Calculated properties

When LiHP$_2$O$_6$ in R32, rhombohedral is calculated with PBE+D3(BJ), the ΔE$_f$ is -1.56 eV atom⁻¹.

When AlGaO$_3$ in R32, rhombohedral is calculated with r²SCAN (remark: doubtful: it includes the strain energy of another functional's geometry), the ΔE$_f$ is -2.72 eV atom⁻¹.